## aqueous reaction of water with the GeO2 model cluster Ge(OGeH3)(OH)2-OGeH3 that breaks the Ge–O bond, 3 further explicit waters, in pure water, associative path
B3LYP-D4/C-PCM results
remark: this method missed its lab check
ΔG at 25 °C from the lower to the upper of the two points defining the ωB97M-V barrier: 62.0 kJ/mol

## aqueous cleavage of the Si-O bond of SiH(OSiH3)2-OSiH3 (a cluster model of hydrogen silsesquioxane) by water (helped by H3PO4), 3 further explicit waters, etchant at 1 mol/L, associative path
B3LYP-D4/C-PCM results
remark: this method missed its lab check
ΔG at 25 °C from the lower to the upper of the two points defining the ωB97M-V barrier: 84.0 kJ/mol

## the aqueous cleavage of the Y-O bond of Y(OH)2(H2O)-OY(OH)2(H2O) (a cluster model of Y2O3) by H3PO4, 3 further explicit waters, etchant at 1 mol/L, a path on which the metal first binds the new group
B3LYP-D4/C-PCM results
remark: this method missed its lab check; the metal has fewer neighbors than in many solids, so may react far more easily than its film; the metal may hold too few waters; ωB97M-V's barriers on metals are below measured ones; forms with a further bridge, which can be much lower, were left out
ΔG at 25 °C from the lower to the upper of the two points defining the ωB97M-V barrier: 48.4 kJ/mol

## aqueous cleavage of the Al-O bond of Al(OH)2(H2O)-OSi(OH)3 (a cluster model of a silicate of Al) by acid hydrolysis with H3O⁺, 3 further explicit waters, etchant at 1 mol/L, hydrolysis
B3LYP-D4/C-PCM results
remark: this method missed its lab check; the metal has fewer neighbors than in many solids, so may react far more easily than its film; the metal may hold too few waters; ωB97M-V's barriers on metals are below measured ones; forms with a further bridge, which can be much lower, were left out
ΔG at 25 °C from the lower to the upper of the two points defining the ωB97M-V barrier: 41.3 kJ/mol

## the aqueous cleavage of the Si-N bond of Si(OH)3-NH2 (a cluster model of silicon nitride) by H3PO4, 4 further explicit waters, etchant at 1 mol/L, associative path
B3LYP-D4/C-PCM results
remark: this method missed its lab check; ωB97M-V's Si-N barriers are far below those from measured etch rates
ΔG at 25 °C from the lower to the upper of the two points defining the ωB97M-V barrier: 14.6 kJ/mol

## aqueous cleavage of the Si-O bond of Si(OH)2-O in the ring Si(OH)2O(Si(OH)2O)2 (a cluster model of strained SiO2) by water, 3 further explicit waters, in pure water, associative path
B3LYP-D4/C-PCM results
remark: this method missed its lab check
ΔG at 25 °C from the lower to the upper of the two points defining the ωB97M-V barrier: 93.6 kJ/mol

## hydrolytic Si–N scission mediated by aqueous H3PO4 in a Si(NH2)F2-NH2 cluster representing silicon nitride, 3 further explicit waters, etchant at 1 mol/L, associative path
B3LYP-D4/C-PCM results
remark: this method missed its lab check; ωB97M-V's Si-N barriers are far below those from measured etch rates
ΔG at 25 °C from the lower to the upper of the two points defining the ωB97M-V barrier: 66.0 kJ/mol

## hydrolysis of the Ge-Ge bond in GeH2F-GeH3 (a cluster model of germanium) in aqueous solution, 3 further explicit waters, in pure water, associative path
B3LYP-D4/C-PCM results
remark: this method missed its lab check; ωB97M-V's barriers for Ge and SiGe are far above those from measured etch rates
ΔG at 25 °C from the lower to the upper of the two points defining the ωB97M-V barrier: 160.8 kJ/mol

## the aqueous cleavage of the Zr-O bond of Zr(OH)3-OSi(OH)3 (a cluster model of a silicate of Zr) by OH⁻, 3 further explicit waters, etchant at 1 mol/L, hydrolysis
B3LYP-D4/C-PCM results
remark: this method missed its lab check; the metal has fewer neighbors than in many solids, so may react far more easily than its film; the metal may hold too few waters; ωB97M-V's barriers on metals are below measured ones; forms with a further bridge, which can be much lower, were left out
ΔG at 25 °C from the lower to the upper of the two points defining the ωB97M-V barrier: 45.9 kJ/mol

## aqueous cleavage of the Si-H bond of Si(SiH3)3-H (a cluster model of silicon) by water (helped by ethylenediamine), 3 further explicit waters, etchant at 1 mol/L, associative path
B3LYP-D4/C-PCM results
remark: this method missed its lab check
ΔG at 25 °C from the lower to the upper of the two points defining the ωB97M-V barrier: 97.6 kJ/mol

## splitting of SiF3-OAs(OH)2 (model cluster for arsenic-doped oxide) at its Si–O bond with HF as the etchant in aqueous medium, 3 further explicit waters, etchant at 1 mol/L, associative path
B3LYP-D4/C-PCM results
remark: this method missed its lab check
ΔG at 25 °C from the lower to the upper of the two points defining the ωB97M-V barrier: 30.4 kJ/mol

## aqueous cleavage of the Si-O bond of Si(OSi(OH)3)2(OH)-OSi(OH)3 (a cluster model of SiO2) by water, 3 further explicit waters, in pure water, associative path
B3LYP-D4/C-PCM results
remark: this method missed its lab check
ΔG at 25 °C from the lower to the upper of the two points defining the ωB97M-V barrier: 78.1 kJ/mol

## breaking in water of the silicon–oxygen bond of Si(OSiH3)F2-OSiH3, a cluster mimicking SiO2, by NH2OH binding through its own oxygen, 3 further explicit waters, etchant at 1 mol/L, associative path
B3LYP-D4/C-PCM results
remark: this method missed its lab check
ΔG at 25 °C from the lower to the upper of the two points defining the ωB97M-V barrier: 53.0 kJ/mol

## aqueous cleavage of the Hf-N bond of Hf(NH2)3-NHHf(NH2)3 (a cluster model of a nitrogen-rich nitride of Hf) by F⁻, 3 further explicit waters, etchant at 1 mol/L, a path on which the metal first binds the new group
B3LYP-D4/C-PCM results
remark: this method missed its lab check; the metal has fewer neighbors than in many solids, so may react far more easily than its film; the metal may hold too few waters; ωB97M-V's barriers on metals are below measured ones; forms with a further bridge, which can be much lower, were left out
ΔG at 25 °C from the lower to the upper of the two points defining the ωB97M-V barrier: 29.6 kJ/mol

## aqueous Ge-Si scission with H3PO4 as the etching species (GeH2(SiH3)-SiH3 cluster for SiGe), 3 further explicit waters, etchant at 1 mol/L, direct path with no adduct
B3LYP-D4/C-PCM results
remark: this method missed its lab check; ωB97M-V's barriers for Ge and SiGe are far above those from measured etch rates
ΔG at 25 °C from the lower to the upper of the two points defining the ωB97M-V barrier: 190.6 kJ/mol

## Ga–As bond scission in Ga(OH)2(H2O)-AsH2, a molecular model of GaAs, via acidic hydrolysis with H3O⁺ in water, 4 further explicit waters, etchant at 1 mol/L, hydrolysis
B3LYP-D4/C-PCM results
remark: this method missed its lab check; the metal has fewer neighbors than in many solids, so may react far more easily than its film; the metal may hold too few waters; ωB97M-V's barriers on metals are below measured ones
ΔG at 25 °C from the lower to the upper of the two points defining the ωB97M-V barrier: 71.6 kJ/mol